According to vdW-DF, Ir_Ru in O₇RuY₃ (C222₁, no. 20) (sublattice concentration 1/4) (remark: not the ground state; doubtful: it includes the strain energy of another functional's geometry) has a substitution energy of 1.01 eV.

According to PET-OMat-S (machine-learned potential), Au substituting for Co in Ir3Co (Imm2) (1 in 9) has a substitution energy of 1.24 eV.

According to optPBE-vdW, C_O (site 2 of 4) in mcbirneyite (copper(II) orthovanadate) (sublattice concentration 1/16) (remark: doubtful: it includes the strain energy of another functional's geometry) has a substitution energy of 3.79 eV.

At the PET-MAD-S 1.6 (machine-learned potential) level, Ca_La in Bi₅La₃Ti (P6₃/mcm, no. 193) (sublattice concentration 1/12) shows a substitution energy of 0.76 eV.